Crystal  Space group  Functional  Density [g/cm³]  Cohesive energy [eV/atom]
Ca2In2O5  #9  DFT (r2SCAN)  4.99  4.97